DFT results

DFT-r2SCAN predicts that titanium monofluoride (No. 225) (under 10 GPa) (remark: doubtful: it includes the strain energy of another functional's geometry) has an enthalpy relative to the P42/mmc phase of 491.9 meV atom⁻¹.